formula  space group  system  method  remark  result  measured
Ir$_{8}$Li$_{3}$CuGe$_{4}$  No. 139  -  PET-OMAD-S (machine-learned potential)  -  volume per atom 12.9 Å³ per atom  -
Ti$_{2}$VNi$_{3}$  No. 166  -  DFT (LDA)  -  average DOS within approximately ±0.2 eV of the Fermi level 1.315 states/eV per atom  -
Hf4N6NbW  Amm2  -  PET-OMat-S (machine-learned potential)  -  Voigt–Reuss–Hill shear modulus 152.5 GPa; VRH-averaged elastic modulus E 387.8 GPa; Hill-averaged Poisson ratio 0.272; longitudinal wave speed c$_{L}$ in a polycrystal 6.072 km/s; isotropic aggregate V$_{S}$ 3.399 km/s; elastic Debye temperature θ$_{D}$ 502.4 K  -
In$_{3}$AlNAs$_{3}$  No. 156  -1.2% biaxial strain parallel to (0001)  DFT (r2SCAN)  -  computed electronic band gap 0.00 eV  -
MnPtCo$_{3}$Ni$_{3}$  No. 38  -  DFT (r2SCAN)  doubtful: it includes the strain energy of another functional's geometry  ΔH$_{f}$ -0.08 eV atom⁻¹  -
MoZn  I4/mmm  +2% biaxial strain in the (100) plane  WC  -  average DOS within approximately ±0.2 eV of the Fermi level 0.391 states/eV per atom  -
AgCuHgSnTe$_{4}$  No. 82  -  SevenNet-0 (machine-learned potential)  -  ΔH$_{f}$ -0.19 eV atom⁻¹  -
Hf4ZrN4  I4/m  -1.5% biaxial strain in the (001) plane, other dimensions held  DFT (r2SCAN)  -  mean biaxial stress (tension positive) -8.501 GPa  -
Li2BeSi  F-43m  -  DFT (PBEsol)  -  harmonic mean of the directional hole effective masses 0.106 m_0  -
ordered ScHf$_{2.5}$Zr$_{0.5}$N$_{4}$  No. 139  P = 4 GPa  PET-OMat-S (machine-learned potential)  -  volume per atom 11.5 Å³ per atom  -
SrMg4Ge3  P4/mmm  -  hybrid DFT (HSE06)  -  computed electronic band gap 0.00 eV  -
bismuth tetroxide  No. 136  -  DFT (r2SCAN)  -  incompressibility 137 GPa  -
Cu2MnGeS4  I-42m  +1% biaxial strain in the (001) plane  DFT (PBEsol)  -  total magnetic moment per atom 0.62 μB per atom  -
Pt4Ag2InGa  P4/mmm  -  DFT (PBEsol)  -  volume per atom 15.8 Å³ per atom  -
BaAuSn$_{3}$  No. 107  -  DFT (PBEsol)  -  average DOS within approximately ±0.2 eV of the Fermi level 0.265 states/eV per atom  -
Zr2Ta2NbCo  C2/m  -  DFT (PBEsol)  -  ΔH$_{f}$ -0.10 eV atom⁻¹  -
Mg$_{3}$Nb$_{2}$O$_{8}$  No. 12  -  DFT (r2SCAN)  doubtful  harmonic mean of the directional hole effective masses 3.096 m_0  -
RuCuCo$_{2}$Al$_{4}$  No. 139  -  PET-OMat-S (machine-learned potential)  -  incompressibility 165 GPa  -
TiBr2Cl  Amm2  -  HSE06+D3  -  mass per unit volume 3.554 g/cm³; mean distance to the closest neighbouring atom 2.465 angstrom; lattice parameter a 5.879 angstrom; b 11.44 angstrom; unit-cell edge length c 6.755 angstrom; Ti-site bond length averaged over the 8 nearest neighbours 2.609 angstrom  -
TaPt$_{3}$  No. 139  -  HSEsol  -  lowest optical phonon frequency at Γ (imaginary shown as negative) 78.05 cm⁻¹  -
CuH$_{3}$NBr  No. 4  -  DFT (PBEsol)  -  ΔH$_{f}$ -0.44 eV atom⁻¹  CuH3NBr (phase not stated): formation enthalpy = -52.3 kcal/mol, or -0.378 eV/atom (single crystal)
Hf$_{6}$PdGa$_{2}$  No. 189  -  MS2  doubtful: it includes the strain energy of another functional's geometry  ΔH$_{f}$ -0.42 eV atom⁻¹  -
Sb2Se2Te  R-3m  +2% uniaxial strain along [11-20]  DD-RSH-CAM+SOC  -  computed smallest valence-to-conduction band gap at the same k-point 0.486 eV  -
tetragonal TaRu  -  +1.5% strain along [001], no Poisson relaxation  PET-OMat-S (machine-learned potential)  -  ΔE vs. the undeformed cell 3.814 meV atom⁻¹; σ (uniaxial, tension positive) 5.055 GPa  -
Na$_{3}$BrI$_{2}$  No. 8  atomic ordering with P1 symmetry  MVS  doubtful  harmonic mean of the directional hole effective masses 1.587 m_0  -
Ga7AlP2Sb6  R3m  -  DFT (r2SCAN)  -  lattice parameter a 4.231 angstrom; unit-cell edge length c 82.79 angstrom; mass per unit volume 5.076 g/cm³; mean distance to the closest neighbouring atom 2.548 angstrom  -
NdBiTe  No. 129  -  PET-OMat-S (machine-learned potential)  -  lowest optical phonon frequency at Γ (imaginary shown as negative) 42.58 cm⁻¹  -
AlCo$_{2}$  No. 227  -  TASK  -  total magnetic moment per atom 1.14 μB per atom  -
GdO$_{2}$  No. 225  -  DFT (PBEsol)  -  incompressibility 145 GPa  -
FeCu3C6N6  P-31m  -  WC  -  total magnetic moment per atom 0.06 μB per atom  -
9R-zinc(II) sulfide  -  -  PET-OMat-S (machine-learned potential)  -  incompressibility 72 GPa  ZnS (phase not stated): bulk modulus = 76.3 GPa
Sr$_{2}$NiO$_{4}$  No. 139  FM state  hybrid DFT (HSE06)  -  total magnetic moment per atom 0.01 μB per atom  -